compound  case  theory  remark  transition-state Bader charge of the reacting Si atom [e]  transition-state Bader charge of the reacting C atom [e]  transition-state Bader charge of the reacting F atom [e]  transition-state Bader charge of the reacting H atom [e]
amorphous SiO2 with 4.1 Si-CH3 per nm²  etch step (*O)3Si(CH3) + HF(g) → (*O)3SiF + CH4(g) (HF replacing CH3), 1.45 nm² cell, Si site starting with 1.62, 1.64 and 1.67 Å bonds to O and one 1.85 Å bond to C  r2SCAN+rVV10  one patch of a glass that a learned potential made; one site of one small amorphous model  3.27  -0.67  -0.79  0.51